{"formula": "a bilayer of H-MoSTe (S-Mo-Te from the bottom) on MoSe2 with its upper layer shifted 1/6 of the cell's long diagonal from AbA AbA stacking", "case": "sites lettered from the bottom, anions in capitals, strained to a common lattice, AbA BcB is at 1/3", "xc": "r2SCAN+rVV10", "remark": "not checked against measurements", "energy difference ΔE with respect to the AbA BcB stacking order [meV per unit cell]": 53.38, "spacing of the atomic planes bounding the van der Waals gap [angstrom]": 3.491, "electrostatic potential offset between vacuum plateaus (top minus bottom) [mV]": 1435.7}
{"formula": "Fe/TiN(100) (single adatom, bare surface)", "xc": "transition-state theory on RPBE with r2SCAN+rVV10's prefactor", "remark": "the same calculation in r2SCAN+rVV10 missed its lab check on barriers; the program warned about an electronic state", "rate constant k_hop(25 °C) per path, easiest direction [s⁻¹]": 280000, "rate constant k_hop(100 °C) per path, easiest direction [s⁻¹]": 6.8e+06, "rate constant k_hop(250 °C) per path, easiest direction [s⁻¹]": 2.6e+08, "rate constant k_hop(400 °C) per path, easiest direction [s⁻¹]": 1.9e+09}
{"formula": "[AsO₂(OH)₂]⁻ + H₂O₂ = [AsO₂(HO₂)(OH)]⁻ + H₂O (aqueous)", "case": "ligand, in any protonation state: peroxide", "xc": "LC-ωPBE-D3(BJ)/SMD//B3LYP-D4 with no outer waters", "remark": "not checked against measurements, and ωB97M-V/SMD's mean absolute error on binding constants is 8.1 log units", "decimal logarithm of the equilibrium constant K at 25 °C": -2.5}
{"formula": "breaking of the Sn-O bond in a cluster model of SnO₂, Sn(OH)₃-OSn(OH)₃, on reaction with H₃PO₄ in the aqueous phase", "case": "3 additional explicit water molecules, 1 M etchant, pathway in which the metal first binds the incoming group", "xc": "ωB97M-V/SMD//B3LYP-D4", "remark": "this method missed its lab check; in ωB97M-V/SMD it lies below a neighboring minimum, so is no barrier from that side; includes the metal's uptake of water; the metal may hold too few waters; forms with a further bridge, which can be much lower, were left out", "G(TS2, 2 H transfers) − G(separated reactants) at 25 °C [kJ/mol]": -46.7, "free energy of the third transition state (Sn-O bond breaking) with respect to the isolated reactants at 25 °C [kJ/mol]": -54.6}
{"formula": "gaseous WH2⁻", "case": "anion of: tungsten dihydride", "xc": "ωB97M-V//ωB97X-D3(BJ)", "ground-state multiplicity": 6}
{"formula": "reaction Mo((CH3)3CN)2(N(CH3)2)2* → Mo((CH3)3CN)2(N(CH3)2)* + N(CH3)2* on Mo(110) precovered with 3.4 C2H5 per nm²", "case": "lateral cell area: 1.75 nm²", "xc": "RPBE//rev-vdW-DF2", "remark": "the barrier may be too high, as the path starts above the reactants' lowest state; the top lies below the separated reactants or products", "apparent activation barrier, referenced to the gas-phase reactant [eV]": 2.63, "change in apparent activation energy relative to the clean surface, both measured from the gas phase [eV]": 2.42}
{"formula": "Si substituting for Ni at the coincidence interface of Si-terminated NiSi2(111) with Si-terminated 3C-SiC(111)", "case": "1.13 nm² per antisite atom, 9:13 surface unit cells, rotation angle 13.9°, misfit strains of 2.9% and 2.9% taken up by SiC", "xc": "DFT (r2SCAN)", "remark": "not checked against measurements; an idealized interface, with no sites tried inside the SiC", "solute binding energy at the most stable site relative to a substitutional site in bulk NiSi₂, negative if bound [eV]": -0.27}
{"formula": "gas-phase electron-impact dissociative ionization e + MoCl₄Br → MoCl₄⁺ + Br + 2e", "xc": "ωB97M-V//ωB97X-D3(BJ)", "remark": "not checked against measurements", "thermochemical reaction threshold ΔE(0 K) [eV]": 9.97}
{"formula": "Sc-doped tetragonal (P42/nmc) ZrO₂ with Sc on 6.25% of cation sites and compensating vacancies on 1.56% of O sites", "case": "zero pressure, one Zr₃₀Sc₂O₆₃ SQS", "xc": "DFT (r2SCAN)", "remark": "the same calculation in r2SCAN+rVV10 missed its lab check", "energy referenced to the polar Pca21 structure [meV per formula unit]": 15.8}
{"formula": "gaseous SeMe2", "case": "name: dimethylselenium", "xc": "CCSD(T)//ωB97X-D3(BJ)", "VIE [eV]": 8.37}
{"formula": "the gas-phase reaction ZnF2 + H2S → ZnF(SH) + HF", "xc": "ωB97M(2)//PBE0-D3(BJ)", "remark": "not checked against measurements; the reactants first form a complex; the barrier from the reactants' complex may be much higher", "one-step activation enthalpy at 298 K relative to the separated reactants [kJ/mol]": -9.5}
{"formula": "Nb₃AsTe₃", "sg": "P6₃/m, hexagonal", "case": "at the r2SCAN equilibrium geometry", "xc": "LAK", "resistivity–mean free path product for transport along a, constant-λ approximation [×10⁻¹⁶ Ω m²]": 91.5, "resistivity–mean free path product for transport along c, constant-λ approximation [×10⁻¹⁶ Ω m²]": 29.2, "product of bulk resistivity and electron mean free path ρ0λ (constant λ, conductivity averaged over directions) [×10⁻¹⁶ Ω m²]": 53.5}
{"formula": "amorphous Ga-Zn oxide (Ga:Zn = 1:1)", "case": "Ga atom (bonded to 4 O and 1 H; to 4 O without the defect; 1.82 Å from the defect) at an O vacancy holding two H (charge 0; as two H on metals; the missing O was bonded to 2 Ga and 1 Zn; nearest metals Ga at 1.8 Å, Zn at 1.9 Å, Ga at 2.2 Å, Zn at 3.2 Å and Ga at 3.2 Å)", "xc": "LAK on r2SCAN geometries", "remark": "such values missed their lab check; a learned potential made the glass", "NQCC C_Q for Ga-71 [MHz]": -12.8}
{"formula": "Si (elemental silicon)", "case": "complex of substitutional Zn and a H interstitial, charge 0, spin 1/2, about C1 symmetry, nucleus: Zn with 1 H at 1.75 Å and 3 Si at 2.33 to 2.39 Å, part of the defect, 2.39 Å from the atom with the most spin", "xc": "hybrid DFT (HSE06)", "remark": "probably depends on the cell's size; the sign means little, as η is near 1", "⁶⁷Zn quadrupolar coupling constant CQ [MHz]": -39.7, "EFG asymmetry (Vxx − Vyy)/Vzz": 0.96}
{"formula": "H-free a-SiO_xC_y with 9 at.% C (cell composition Si₄₂C₁₀O₆₄)", "case": "one Kr atom, at the transition state in the bottleneck of one simulation cell, within a ring of 7 Si and 7 O, centered 2.28 Å from the nearest atom of the unperturbed glass, shortest contact Kr···O 2.65 Å", "xc": "r2SCAN+rVV10", "remark": "the glass is a bond-switching model", "net atomic charge on Kr (Bader) [e]": 0.02, "largest single-atom displacement of the glass network [angstrom]": 0.41, "host strain energy [eV]": 0.62}
{"formula": "beryllium–rubidium neutral-atom pair in isolation", "case": "for the lowest-energy unrestricted determinant found", "xc": "scalar-relativistic PBE0", "remark": "unlike r2SCAN's", "twice the total spin projection (2S_z) at 0.8 Å": 1, "twice the total spin projection (2S_z) at 1.1 Å": 1, "twice the total spin projection (2S_z) at 1.8 Å": 1}